1. amorphous HfO2 with 6.7 F per nm², Hf atom (bonded to 4 N, and to F of the surface) of intact adsorbed Hf(NMe2)4, coverage 0.84 per nm²: HSE06 ΔSCF on r²SCAN+rVV10 geometries (remark: its lab check passed, but had no case like this; one small patch, and a learned potential made the glass; the surface is metastable, as it has a lower form; less sure for a transition metal in a compound) core-level Hf 4f7/2 binding-energy shift (relative to the substrate's own line) -0.19 eV
2. O(2×1)/Mo(110) with threefold-hollow adsorption at θ_O = 0.5, Hf atom (in C13H17HfO; bonded to O and 10 C, and to O of the surface) of reacted Hf(MeCp)2Me(OMe) (split into C13H17HfO (on Mo and O) and CH3 (on Mo)), 0.55 nm⁻² coverage: r²SCAN ΔSCF on r²SCAN+rVV10 geometries (remark: not checked against measurements; other products may be lower; less sure for a transition metal in a compound) core-level Hf 4f7/2 binding-energy shift (relative to Hf bonded to O and 11 C in gaseous Hf(MeCp)2Me(OMe), after adding the adsorbate-free surface's work function) 0.48 eV, initial-state part of the Hf 4f7/2 shift (relative to Hf bonded to O and 11 C in gaseous Hf(MeCp)2Me(OMe), after adding the adsorbate-free surface's work function) 2.69 eV, final-state (screening) part of the Hf 4f7/2 shift (relative to Hf bonded to O and 11 C in gaseous Hf(MeCp)2Me(OMe), after adding the adsorbate-free surface's work function) -2.21 eV
3. α-cristobalite SiO2(101) surface with 4.9 single silanol groups per nm², Hf atom (in C6H17HfN2S; bonded to 2 N and S, and to 2 O of the surface) of the adsorbed product of the step O-Hf(NEtMe)3* + H2S → O-Hf(NEtMe)2(SH)* + HNEtMe (earlier: Hf(NEtMe)4 binds at O-H and loses NEtMe as HNEtMe), 0.61 nm⁻² coverage: HSE06 ΔSCF on r²SCAN+rVV10 geometries (remark: not checked against measurements; the product may have lower forms; less sure for a transition metal in a compound) core-level Hf 4f7/2 binding-energy shift (relative to Hf bonded to 4 N in gaseous Hf(NEtMe)4) 0.91 eV